Calculated properties

| compound | case | functional | remark | result |
|---|---|---|---|---|
| additional silver atom in the amorphous Ni55W45 matrix | inserted into the largest voids, then relaxed, average over sites | PBEsol on r2SCAN geometries | not checked against measurements; a learned potential made the glass; other atoms move most in some hops | solution energy at the easiest hop's saddle (against bulk Ag) 3.18 eV |
| additional gold atom in the amorphous WN matrix | inserted into the largest voids, then relaxed, average over sites | PBEsol on r2SCAN geometries | the same calculation in r2SCAN missed its lab check; a learned potential made the glass; an estimate, as the glass settled further at some sites; some hops end in hardly any well; single hops understate the barrier to diffusion | solution energy at the easiest hop's saddle (against bulk Au) 2.78 eV |
| additional gold atom in the amorphous Ni55W45 matrix | inserted into the largest voids, then relaxed, average over sites | DFT (r2SCAN) | not checked against measurements; a learned potential made the glass; other atoms move most in some hops | solution energy at the easiest hop's saddle (against bulk Au) 3.00 eV |
| additional magnesium atom in the amorphous Ti42C17N41 matrix | inserted into the largest voids, then relaxed, average over sites | PBEsol on r2SCAN geometries | the same calculation in r2SCAN missed its lab check; a learned potential made the glass; single hops understate the barrier to diffusion | solution energy at the easiest hop's saddle (against bulk Mg) -0.12 eV |
| additional silver atom in the amorphous TaC matrix | inserted into the largest voids, then relaxed, average over sites | DFT (r2SCAN) | this method missed its lab check; a learned potential made the glass; other atoms move most in some hops; an estimate, as the glass settled further at some sites; the glass settled further at some sites; some hops don't start from their lowest state; single hops understate the barrier to diffusion | solution energy at the easiest hop's saddle (against bulk Ag) 2.71 eV |
| additional platinum atom in the amorphous Ta36Si14N50 matrix | inserted into the largest voids, then relaxed, average over sites | RPBE on r2SCAN geometries | the same calculation in r2SCAN missed its lab check; a learned potential made the glass; the glass settled further at some sites; an estimate, as the glass settled further at some sites; single hops understate the barrier to diffusion | solution energy at the easiest hop's saddle (against bulk Pt) 1.53 eV |
| additional niobium atom in the amorphous Ti37Al27C36 matrix | inserted into the largest voids, then relaxed, average over sites | DFT (r2SCAN) | this method missed its lab check; a learned potential made the glass; an estimate, as the glass settled further at some sites; other atoms move most in some hops; single hops understate the barrier to diffusion | solution energy at the easiest hop's saddle (against bulk Nb) 1.36 eV |
| an extra La atom in amorphous TiN | relaxed from the largest voids, mean over sites | DFT (r2SCAN) | this method missed its lab check; a learned potential made the glass; an estimate, as the glass settled further at some sites; single hops understate the barrier to diffusion | solution energy at the easiest hop's saddle (against bulk La) 2.93 eV |